When MgCdCu2O4 (#160) is calculated with hybrid DFT (HSE06) (remark: doubtful: it includes the strain energy of another functional's geometry), the heat of formation is -1.03 eV/atom.